Simulation summary

AgScInAl in Pmmm, +1.5% [010] uniaxial strain; SCAN+rVV10; N(E) within ~0.2 eV of EF 0.489 states/eV per atom; mean Fermi speed 6.563 10⁵ m/s; strain energy per atom 1.333 meV/atom; uniaxial tensile stress (negative in compression) 1.796 GPa
ZnInGeAs3 in Cm, +1.5% biaxial strain in the (001) plane; PBEsol; N(E) within ~0.2 eV of EF 0.050 states/eV per atom; strain energy per atom 3.484 meV/atom; average in-plane stress (σxx + σyy)/2 (tensile > 0) 1.531 GPa
Sc₆MgZnO₂ in Fm3̄m, +1.6% equibiaxial strain in (110), other strain components zero; PBEsol; N(E) within ~0.2 eV of EF 0.494 states/eV per atom; strain energy per atom 6.437 meV/atom; average in-plane stress (σxx + σyy)/2 (tensile > 0) 3.686 GPa
Ni₂CuSn₂ in P3m1, lattice fixed to that of Ni₂AuSn₂; LDA; N(E) within ~0.2 eV of EF 0.383 states/eV per atom
NbTi₃P₂ in I4mm; optB88-vdW (remark: doubtful: the average over energy may be far from the value at the Fermi level itself, and can even change the other way); N(E) within ~0.2 eV of EF 0.665 states/eV per atom
strontium copper oxychloride in I4/mmm, +2% [110] uniaxial strain; PBEsol; N(E) within ~0.2 eV of EF 0.129 states/eV per atom; strain energy per atom 2.984 meV/atom; uniaxial tensile stress (negative in compression) 2.852 GPa
V₂CrIr₂CuGa₂ in P4̄m2, lattice fixed to that of Ti₂CrIr₂CuGa₂; v2-sregTM; N(E) within ~0.2 eV of EF 0.467 states/eV per atom
Mn₈Sn in I4/mmm, +2% [001] uniaxial strain; OFR2; N(E) within ~0.2 eV of EF 1.131 states/eV per atom
Zn₃CuS₄ in P4̄3m, +3% [111] uniaxial strain; v2-sregTM; N(E) within ~0.2 eV of EF 0.632 states/eV per atom
Ir₃Co₄ in R3m, +1% [11̄00] uniaxial strain; r2SCAN; N(E) within ~0.2 eV of EF 0.939 states/eV per atom; spin polarization around the Fermi energy -40.76 %; largest atomic spin magnetic moment 2.029 Bohr magnetons
silicon carbide in P4̄m2, +0.5% equibiaxial strain in (001); N12; N(E) within ~0.2 eV of EF 0.209 states/eV per atom; strain energy per atom 0.512 meV/atom; average in-plane stress (σxx + σyy)/2 (tensile > 0) 1.676 GPa
HfPt₂Se₅Te in P3m1, lattice fixed to that of VPt₂Se₅Te; r2SCAN+SOC; N(E) within ~0.2 eV of EF 0.141 states/eV per atom
GeSbTe3 in R3m, +4.5% biaxial strain in the (0001) plane; LDA; N(E) within ~0.2 eV of EF 0.729 states/eV per atom
Cu₂ZnGeSTe₃ in Cm, -2.4% equibiaxial strain in (001); PBEsol; N(E) within ~0.2 eV of EF 0.088 states/eV per atom; strain energy per atom 6.671 meV/atom; average in-plane stress (σxx + σyy)/2 (tensile > 0) -1.827 GPa
SrVSb₂ in R3̄m, lattice fixed to that of SrZrSb₂; rVV10; N(E) within ~0.2 eV of EF 1.112 states/eV per atom; mean Fermi speed 2.020 10⁵ m/s; spin polarization around the Fermi energy 69.62 %; largest atomic spin magnetic moment 1.721 Bohr magnetons
CaRuPb2O6 in R-3, +3% uniaxial strain along [1-100]; r2SCAN+rVV10; N(E) within ~0.2 eV of EF 0.206 states/eV per atom; spin polarization around the Fermi energy 98.16 %; largest atomic spin magnetic moment 1.328 Bohr magnetons